cubic Fe (Im-3m), substitutional Si on the Fe site at the 1/2⟨111⟩ screw dislocation, Burgers vector 1/2⟨111⟩, line along ⟨111⟩, one defect per 7.4 Å of line; RPBE (remark: functionals differ widely in iron); Hirshfeld moment on the Si atom in the bulk crystal: 0.09 μB